Simulation summary

We ran HSE06 ΔSCF on r2SCAN+rVV10 geometries on a surface O atom (bonded to Si, and to O of the adsorbate; 0.5 Å below the adsorbate-free surface's top heavy atom) beside adsorbed atomic O on dehydrated amorphous SiO2 with strained, exposed Si sites and 1.4 free OH/nm² (areal coverage of 0.69 per square nanometer) (remark: its lab check passed, but had no case like this; one small patch, and a learned potential made the glass; the surface is metastable, as it has a lower form; a bond of the surface opens; less sure, as electrons probably drifted into a level that the hole pulls down) and found that its O 1s XPS binding energy referred to the vacuum level of the surface before adsorption and calibrated to a single measured peak is 539.59 eV and its O 1s CLS relative to the substrate component is 1.43 eV. We ran PBEsol ΔSCF on r2SCAN+rVV10 geometries on an O atom (bonded to H and C, and to Hf of the surface; donating an H bond to F) of intact adsorbed iPrOH on F-terminated m-HfO2(-111) (18.3 F nm⁻²) (areal coverage of 0.76 per square nanometer) (remark: its lab check passed, but had no case like this; the surface is metastable, as it has a lower form; a bond of the surface opens) and found that its O 1s XPS binding energy referred to the vacuum level of the surface before adsorption and calibrated to a single measured peak is 539.51 eV and its O 1s CLS relative to the substrate component is 1.68 eV. When a surface O atom (bonded to 2 Al, and to Hf of the adsorbate; accepting an H bond from O; level with the adsorbate-free surface's top heavy atom) beside the adsorbed product of the step O-H* + Hf(OtBu)4 → O-Hf(OtBu)3* + tBuOH on hydroxylated α-Al2O3(0001) surface with 15.3 bridging OH groups per nm² (areal coverage of 0.73 per square nanometer) is calculated with PBEsol ΔSCF on r2SCAN+rVV10 geometries (remark: its lab check passed, but had no case like this; the product may have lower forms), the O 1s XPS binding energy referred to the vacuum level of the surface before adsorption and calibrated to a single measured peak is 533.68 eV and the O 1s CLS relative to the substrate component is -0.66 eV.